DFT results

Calculations on cubic Au₂HfZn [Fm3̄m] with r2SCAN meta-GGA yield a minimum Au–Zn interatomic distance of 2.83 Å and a minimum Hf–Au interatomic distance of 2.83 Å.
With r²SCAN+rVV10, we obtain for TlCoS4 [P-1] a Tl 6s electron count per atom (filled states) of 1.8, an occupied Tl 6s band centre relative to the VBM of -4.93 eV, a Tl 6p electron count per atom (filled states) of 1.1, a Co 3d electron count per atom (filled states) of 7.7, an occupied Co 3d band centre relative to the VBM of -1.92 eV and a S 3p electron count per atom (filled states) of 4.3.
With r2SCAN meta-GGA, we obtain for monoclinic CoLa₈Pt₂ [C2/m] a mean local plus induced spin moment per Co atom of 0.15 μ_B.
Calculations on tetragonal Ni₁₅PdTi₄ [P4/mmm] with r2SCAN meta-GGA yield a saturation magnetic polarisation Js of 0.097 T and an electron spin polarisation at εF of -66 %.
With r2SCAN meta-GGA, we obtain for monoclinic Cu₂Pd₃Zn₄ [C2/m] a plasma frequency ωp of 7.19 eV, a √⟨v_F²⟩ of 9.92 ×10⁵ m/s, a ρ0λ product of 9.74 ×10⁻¹⁶ Ω m², a min. plasma freq. of 6.35 eV, a largest intraband plasma frequency of 7.97 eV and a ρ0λ along the best axis of 8.14 ×10⁻¹⁶ Ω m².
Calculations on tetragonal CScSnTi₂ [P4/mmm] with r2SCAN meta-GGA yield a Ti-site μ_spin magnitude (incl. SOC) of 0.41 μ_B and a net spin moment with SOC of 0.77 μB per formula unit.
With r2SCAN meta-GGA, we obtain for monoclinic Al₂Cu₈Si [C2/m] a CIELAB lightness L* of 81, a CIELAB a* of 4, a b* coordinate in CIELAB colour space of 2 and a chroma C* of 4.
Calculations on Cs2InCrCl6 [Fm-3m] with HSE06 hybrid DFT yield a calculated direct band gap of 1.69 eV.